{"formula": "an adlayer of atomic B on Ru(10-15)", "case": "1.35 nm² cell", "xc": "r²SCAN+rVV10//rev-vdW-DF2", "remark": "the surface itself rearranges", "E_f per adsorbate at 5.9 nm⁻² (average, referenced to BH3(g) and H2(g)) [eV]": -1.79, "E_f per adsorbate at 8.9 nm⁻² (average, referenced to BH3(g) and H2(g)) [eV]": -1.78, "E_f per adsorbate at 11.8 nm⁻² (average, referenced to BH3(g) and H2(g)) [eV]": -1.74, "E_f per adsorbate at 14.8 nm⁻² (average, referenced to BH3(g) and H2(g)) [eV]": -1.62, "E_f per adsorbate at 23.6 nm⁻² (average, referenced to BH3(g) and H2(g)) [eV]": -1.43}
{"formula": "N impurity at an interstitial site in the Σ75 asymmetric GB of fcc Cu, θ = 52.2°, (3 -4 0)/(2 -11 10)", "case": "site ranked 2 of 90 from the most stable by a learned potential, 1.04 solute atoms per nm²", "xc": "r²SCAN + Landauer transport", "remark": "this method missed its lab check on pure metals' clean boundaries; may depend on the cell's size", "additional specific resistance due to the solute [fΩ m²]": 0.109, "specific resistance [fΩ m²]": 0.304, "mean electron reflectivity [%]": 26.2, "area-normalised Landauer conductance, G/A [×10¹⁵ S/m²]": 0.8616}
{"formula": "β-Si3N4", "case": "As(Si), charge 0, spin 1/2, about Cs symmetry, nucleus: N with 3 Si at 1.72 to 1.74 Å, 4.52 Å from the atom with the most spin, mean of 2 alike", "xc": "r²SCAN on HSE06 geometries", "remark": "this charge is never the stable one; in a test radical the isotropic part was over 25% off the all-electron value", "¹⁴N isotropic hyperfine coupling constant [MHz]": 7.16, "axial part b of the ¹⁴N hyperfine interaction (A∥ = a_iso + 2b) [MHz]": 0.55}
{"formula": "Ge", "case": "C(Ge)–F(i), in its lowest form at each charge", "xc": "hybrid DFT (HSE06)", "relaxation volume ΔV_rel of the +1 charge state, Fermi energy at the valence band edge [Å³]": -10.4, "defect relaxation volume in charge state +1 at E_F = E_CBM [Å³]": -2.2, "lower bound over defect orientations of the formation energy change per unit tensile biaxial strain in the (001) plane, charge +1, Fermi level at VBM [meV/%]": 40, "(dE_f/dε_∥)_max over orientations, (001) biaxial strain, tension positive, q = +1, E_F = E_VBM [meV/%]": 72, "lowest slope of formation energy vs. tensile strain among defect orientations, uniaxial stress along [110], charge +1, Fermi level at the valence band maximum [meV/%]": -23, "maximum strain derivative of the defect formation energy over orientations, uniaxial tension along [110], charge state +1, Fermi level at the VBM [meV/%]": 70}
{"formula": "perovskite-type SrTiO3 with 1 Ti and 1 vacancy, both on the Sr sublattice, per 4 formula units", "case": "lowest arrangement found, stress-free", "xc": "DFT (LDA)", "remark": "not checked against measurements", "energy relative to 0.5 perovskite SrTiO3 + 0.75 rutile TiO2 [meV per formula unit]": 424.2}
{"formula": "Pt2MgCa2", "sg": "Immm", "case": "(110) top surface, current along [1-11], single crystal with fully diffuse surfaces", "xc": "r²SCAN + a Boltzmann size-effect model", "remark": "not checked against measurements; its bulk resistivity comes from a calculation that missed its lab check", "295 K resistivity of a square nanowire, 5 nm × 5 nm cross-section [μΩ cm]": 49.0, "295 K resistivity of a square nanowire, 10 nm × 10 nm cross-section [μΩ cm]": 30.0, "295 K resistivity of a square nanowire, 20 nm × 20 nm cross-section [μΩ cm]": 20.2}
{"formula": "gaseous Rh(C2H4)", "case": "name: (ethylene)rhodium", "xc": "binary-encounter-Bethe (BEB) theory on Hartree-Fock orbitals with an ωB97M-V threshold", "remark": "not checked against measurements; Hartree-Fock's electronic state may differ from DFT's", "total electron ionization cross section at 50 eV [Å²]": 11.8, "total electron ionization cross section at 70 eV [Å²]": 12.3, "total electron ionization cross section at 100 eV [Å²]": 11.9, "total electron ionization cross section at 200 eV [Å²]": 9.57, "total electron ionization cross section at 500 eV [Å²]": 5.69, "total electron ionization cross section at 1000 eV [Å²]": 3.47}
{"formula": "the gas-phase dissociation GaMe2(NMe3) → GaMe2 + NMe3", "xc": "r²SCAN-D4//ωB97X-D3(BJ)", "remark": "not checked against measurements", "dissociation energy at 0 K [eV]": 0.78}